{"formula": "Al2GeTe", "sg": "I-42d, No. 122", "xc": "PBEsol", "bulk modulus B0 [GPa]": 54}
{"formula": "Hg2GeTe4", "sg": "I-42m, No. 121", "xc": "r2SCAN", "V/N [Å3/atom]": 35.2}
{"formula": "GaInPSb", "sg": "P3m1, No. 156", "case": "biaxially strained by -2% in the (0001) plane", "xc": "MGGAC", "DOS within ~0.2 eV of EF [states/eV per atom]": 0.067}
{"formula": "Cu2BeGeTe2Se2", "sg": "C2, No. 5", "xc": "HSE06", "computed energy gap [eV]": 0.91}
{"formula": "B2 RhAl", "sg": "Pm-3m", "case": "+1% uniaxial strain along [110]", "xc": "r2SCAN", "remark": "without LO-TO splitting", "highest optical phonon frequency at Γ [cm⁻¹]": 295}
{"formula": "PtIr", "sg": "R-3m, No. 166", "case": "constrained to the IrRh lattice", "xc": "PBEsol", "electron-phonon resistivity at 300 K [micro-ohm cm]": 6.3}
{"formula": "AgLaCaSe3", "sg": "P2_1/m, No. 11", "case": "constrained to the CaLaAgTe3 lattice", "xc": "r2SCAN", "computed minimum direct band gap [eV]": 1.728}
{"formula": "Al2YLa", "sg": "P4/mmm, No. 123", "xc": "PET-OMat-S (machine-learned potential)", "lowest zone-centre optic mode frequency (negative when imaginary) [cm⁻¹]": 92.67}
{"formula": "PbGeSi4", "sg": "Imm2, No. 44", "xc": "r2SCAN", "remark": "doubtful: the gap is so narrow that the bands may be inverted", "electron band mass [mₑ]": 0.27}
{"formula": "kesterite copper zinc germanium sulfide", "sg": "I-4, No. 82", "xc": "MACE-MPA-0+D3(BJ) (machine-learned potential)", "remark": "without LO-TO splitting", "highest optical phonon frequency at Γ [cm⁻¹]": 360}
{"formula": "SrCAs2", "sg": "R-3m, No. 166", "xc": "PBEsol", "remark": "doubtful", "static k value": 18.5}
{"formula": "Ga2BP3", "sg": "Imm2, No. 44", "xc": "PBEsol", "bulk modulus B0 [GPa]": 104}